Calculated properties

- orthorhombic Ru2CuAl3 [Cmmm]: HSE06 electronic density of states near the Fermi level (within about 0.2 eV) 0.212 states/eV per atom, G_Hill 118.5 GPa, Young's modulus (Voigt–Reuss–Hill average) 294.8 GPa, VRH Poisson's ratio 0.243, longitudinal wave velocity of the polycrystalline aggregate 6.896 km/s, polycrystalline transverse sound velocity 4.018 km/s
- hexagonal Mg3Sc3Zn2Al [P-62m], lattice parameters set to Mg3Y3Zn2Al values: r²SCAN electronic density of states near the Fermi level (within about 0.2 eV) 0.564 states/eV per atom
- tetragonal RuPt [P4/mmm]: MS-PBEl electronic density of states near the Fermi level (within about 0.2 eV) 1.268 states/eV per atom, mean magnitude of the group velocity on the Fermi surface 5.041 10⁵ m/s
- rhombohedral SrCu4P2 [R-3m]: rVV10 electronic density of states near the Fermi level (within about 0.2 eV) 0.207 states/eV per atom
- rhombohedral Ti2AlC [R-3m], -0.5% (11-20) biaxial strain: r²SCAN electronic density of states near the Fermi level (within about 0.2 eV) 0.324 states/eV per atom, mean magnitude of the group velocity on the Fermi surface 4.377 10⁵ m/s, ΔE vs. the undeformed cell 0.749 meV/atom, ⟨σ∥⟩ (tension positive) -1.706 GPa
- Hf3S2Se2Te2 [P3m1]: LDA electronic density of states near the Fermi level (within about 0.2 eV) 0.250 states/eV per atom
- tetragonal Ti2InSi [P4/mmm]: PBEsol electronic density of states near the Fermi level (within about 0.2 eV) 0.573 states/eV per atom, G_Hill 48.67 GPa, Young's modulus (Voigt–Reuss–Hill average) 129.0 GPa, c11 220.5 GPa, c12 68.85 GPa, c13 78.12 GPa
- cubic Cu6InSn [Fm-3m]: PBEsol electronic density of states near the Fermi level (within about 0.2 eV) 0.283 states/eV per atom
- orthorhombic HfRuNiZn [Pmmm]: HISS electronic density of states near the Fermi level (within about 0.2 eV) 0.171 states/eV per atom, mean magnitude of the group velocity on the Fermi surface 5.076 10⁵ m/s
- cubic TaMoZn4 [F-43m], lattice parameters set to ZrMoZn4 values: HSE06 electronic density of states near the Fermi level (within about 0.2 eV) 0.291 states/eV per atom
- rhombohedral RuPd [R-3m]: LDA electronic density of states near the Fermi level (within about 0.2 eV) 1.341 states/eV per atom, mean magnitude of the group velocity on the Fermi surface 4.065 10⁵ m/s, Drude ħω_p (rms average over x, y and z) 7.725 eV, in-plane Drude plasma frequency 7.668 eV, intraband plasma frequency ωp (E ∥ c) 7.836 eV, direction-averaged resistivity scaling figure of merit (ρ0λ) 4.623 10⁻¹⁶ Ω m²
- tetragonal SrAgGaN [P4/nmm]: HSE06 electronic density of states near the Fermi level (within about 0.2 eV) 0.225 states/eV per atom
- hexagonal Sc2CS [P63/mmc]: PBEsol electronic density of states near the Fermi level (within about 0.2 eV) 0.078 states/eV per atom
- cubic RhY [Pm-3m], lattice parameters set to RhIn values: optB88-vdW (remark: doubtful) electronic density of states near the Fermi level (within about 0.2 eV) 0.355 states/eV per atom, mean magnitude of the group velocity on the Fermi surface 3.998 10⁵ m/s
- tetragonal Rh [I4/mmm]: PBEsol electronic density of states near the Fermi level (within about 0.2 eV) 1.484 states/eV per atom, mean magnitude of the group velocity on the Fermi surface 5.261 10⁵ m/s
- cubic TaRh2Zn [Fm-3m]: HSEsol+SOC electronic density of states near the Fermi level (within about 0.2 eV) 0.545 states/eV per atom, mean magnitude of the group velocity on the Fermi surface 3.705 10⁵ m/s
- SnGe3C2 [Cm]: PBEsol+SOC electronic density of states near the Fermi level (within about 0.2 eV) 0.293 states/eV per atom
- tetragonal Ge3C [P-4m2]: PBEsol electronic density of states near the Fermi level (within about 0.2 eV) 0.109 states/eV per atom, G_Hill 65.71 GPa, Young's modulus (Voigt–Reuss–Hill average) 162.2 GPa, c11 180.4 GPa, c12 55.21 GPa, c13 65.50 GPa
- Au2Al2SeTe3 [P3m1]: rVV10 electronic density of states near the Fermi level (within about 0.2 eV) 0.759 states/eV per atom
- SnGe [F-43m], at 1 GPa: r²SCAN electronic density of states near the Fermi level (within about 0.2 eV) 0.012 states/eV per atom
- cubic WAl [Fd-3m]: r2SCAN+SOC electronic density of states near the Fermi level (within about 0.2 eV) 0.188 states/eV per atom
- tetragonal YCuNiGe2 [I-4m2]: HSE03 electronic density of states near the Fermi level (within about 0.2 eV) 0.303 states/eV per atom
- hexagonal LaZnAs [P63/mmc]: r2SCAN+D3(BJ) electronic density of states near the Fermi level (within about 0.2 eV) 0.291 states/eV per atom
- TaIr [P4/mmm]: SCAN electronic density of states near the Fermi level (within about 0.2 eV) 0.675 states/eV per atom, mean magnitude of the group velocity on the Fermi surface 6.802 10⁵ m/s